First-principles data

Q: What does hybrid DFT (HSE06) give for Mn on Hf's site in HfZrO4 [Pc] (polar orthorhombic phase, Hf and Zr in alternate (001) planes, charge 0, spin 3/2, about C1 symmetry, nucleus: O with 1 Mn at 1.85 Å and 2 Zr at 2.06 to 2.23 Å, 1.85 Å from the atom with the most spin)?
A: The ¹⁷O isotropic hyperfine coupling constant is -0.58 MHz, the ¹⁷O dipolar hyperfine coupling T (A∥ = a_iso + 2T) is 5.15 MHz, the ¹⁷O quadrupolar coupling constant CQ is -5.41 MHz, the electric field gradient asymmetry parameter is 0.42, the site spin magnetisation (Voronoi-cell integration) is -0.012 electrons and the integrated p spin density inside the atomic PAW sphere is -0.024 electrons.

Task: estimate the DFT (r2SCAN) result for the Al-F pair (Al on Ir's site and F off-centre on a vacant Ir site) in Ir [Fm-3m] (108-site supercell, 4.23 Å apart, on lattice sites 3.85 Å apart, sharing no host neighbours, F beside 3 Ir) (remark: this method missed its lab check on indium's pairs in Cu and Ag; may include binding to the vacancy beside F).
Answer: binding energy of the complex (positive if association is favoured) -0.177 eV